Computed values

r2SCAN meta-GGA predicts that HgCaNa2F8 in No. 10 has a volume per atom of 13.2 Å3/atom.
r2SCAN meta-GGA predicts that Nb3MgS6 in No. 182 has an average Bader volume per Mg atom of 5.6 Å^3, an average Bader volume per Nb atom of 13.1 Å^3 and an average Bader volume per S atom of 24.0 Å^3.
r²SCAN+rVV10 gives PuK2Br2Cl4 in No. 12 a magnetization M of 0.44 μ_B/atom.
HSE06 hybrid DFT gives Ga3Cl7 in No. 33 a theoretical electronic band gap of 5.06 eV.
r2SCAN meta-GGA gives Ga3La10Te3 in No. 189 a Fermi-level DOS projected onto La 5d orbitals (per eV per La atom) of 0.96, a Fermi-level DOS projected onto La 4f orbitals (per eV per La atom) of 0.088, a Fermi-level DOS projected onto Ga 4s orbitals (per eV per Ga atom) of 0.010, a Fermi-level DOS projected onto Ga 4p orbitals (per eV per Ga atom) of 0.55, a Fermi-level DOS projected onto Te 5s orbitals (per eV per Te atom) of 0.012 and a Fermi-level DOS projected onto Te 5p orbitals (per eV per Te atom) of 0.064.
r2SCAN meta-GGA gives Cs4B9S9 in No. 2 an average Bader volume per Cs atom of 39.8 Å^3, an average Bader volume per B atom of 5.6 Å^3 and an average Bader volume per S atom of 34.5 Å^3.
r2SCAN meta-GGA gives Ti2Ge in No. 62 an average Bader volume per Ti atom of 12.6 Å^3 and an average Bader volume per Ge atom of 24.2 Å^3.
r2SCAN meta-GGA predicts that CrBa2O5 in No. 12 has a d_NN(Cr–O) of 1.63 Å and a d_NN(Ba–O) of 2.42 Å.
r²SCAN+U predicts that Fe3LaBa2O8 in No. 123 has a bulk modulus K of 140 GPa.
r2SCAN meta-GGA predicts that NbNiZn in P-62m has an average Bader volume per Nb atom of 14.3 Å^3, an average Bader volume per Ni atom of 13.8 Å^3 and an average Bader volume per Zn atom of 13.2 Å^3.
r2SCAN meta-GGA gives half-Heusler BiPtSc a modulus of rigidity of 48.0 GPa, a Young's modulus of 126 GPa, a Poisson's ratio of 0.31, a ρ of 10.9 g/cm^3, a K of 110 GPa and a universal anisotropy index (5G_V/G_R + K_V/K_R − 6) of 0.05.
r2SCAN meta-GGA gives Sr5(PO4)3(OH) in P63 a d_NN(H–O) of 0.97 Å, a d_NN(P–O) of 1.54 Å and a d_NN(Sr–O) of 2.48 Å.